First-principles data

formula & case & theory & remark & thermochemical threshold energy at 0 K [eV] \\
\hline
gas-phase electron-impact dissociative ionization FCN + e⁻ → N⁺ + CF + 2e⁻ & parent molecule: cyanogen fluoride & B2GP-PLYP-D3(BJ)//ωB97X-D3(BJ) & this method's mean absolute error is over its lab check's limit & 21.72 \\
formation of the TiF$_{2}$⁺/OH⁻ ion pair in electron collisions with free TiF$_{2}$(OH) molecules & - & B2GP-PLYP-D3(BJ)//ωB97X-D3(BJ) & not checked against measurements & 11.33 \\
gas-phase ion-pair dissociation e⁻ + CHF$_{2}$OCH$_{3}$ → CH$_{3}$OCF$_{2}$⁺ + H⁻ + e⁻ & parent molecule: difluoromethyl methyl ether & B2GP-PLYP-D3(BJ)//ωB97X-D3(BJ) & not checked against measurements & 11.00 \\
gas-phase dissociative ionization e⁻ + Ru(CO)3(CNMe) → Ru(CO)3⁺ + CNMe + 2 e⁻ & CNMe: methyl isocyanide & PBE0-D3(BJ)//ωB97X-D3(BJ) & not checked against measurements & 9.56 \\
gas-phase dissociative ionization e⁻ + Rh(CO)(CNMe) → Rh(CNMe)⁺ + CO + 2 e⁻ & CNMe: methyl isocyanide & B2GP-PLYP-D3(BJ)//ωB97X-D3(BJ) & not checked against measurements & 8.63 \\
the gas-phase dissociative electron attachment e⁻ + BH2(CO) → BH(CO)⁻ + H & - & ωB97M-V//ωB97X-D3(BJ) & not checked against measurements & 2.76 \\
gas-phase dissociative ionization e⁻ + B(allyl)Cl2 → BCl2⁺ + allyl + 2 e⁻ & - & r²SCAN-D4//ωB97X-D3(BJ) & not checked against measurements & 10.85 \\
reaction RuBr(CO)$_{3}$(g) + e⁻ → RuBr(CO)$_{2}$⁻(g) + CO⁺(g) + e⁻ & - & PBE0-D3(BJ)//ωB97X-D3(BJ) & not checked against measurements & 12.68 \\